First-principles data

## clean Co(0001), surface Co atom (bonded to 9 Co, and to Ru of the adsorbate; 0.1 Å above the adsorbate-free surface's top heavy atom; one of 2 alike) beside intact adsorbed (benzene)(1,3-cyclohexadiene)ruthenium, adsorbate coverage of 1.19 per nm²
RPBE ΔSCF on r2SCAN+rVV10 geometries results
remark: its lab check passed, but had no case like this; partly dissociated, with a bond stretched by over 18%; its calibration, in a metal, may not carry over; about the mean of a spin-split line
binding energy of the Co 2p3/2 photoemission line (zero at the Fermi level, calibrated using one measured line): 778.16 eV

## gas-phase protolysis Ta((CH3)3CN)(N(CH3)2)3 + N2H4 → Ta((CH3)3CN)(N(CH3)2)2(NH2NH) + HN(CH3)2
ωB97X-D3(BJ) results
length of the reacting Ta–N bond in the first reactant: 2.00 Å
first-reactant Mayer bond order for the Ta–N bond that undergoes reaction: 1.06
Hirshfeld stockholder charge of the first reactant's tantalum atom: 0.67 e
r(H-N) for the reacting bond of reactant 2: 1.02 Å
MBO(H–N) for the reacting bond in the second reactant: 0.99